{"formula": "CrW2CN2", "sg": "C2", "case": "under an applied pressure of 5 GPa", "xc": "LDA", "net spin moment [μB/atom]": 0.00}
{"formula": "Hf2Mn3Ir", "sg": "R-3m", "xc": "WC", "remark": "not the ground state", "net spin moment [μB/atom]": 0.90}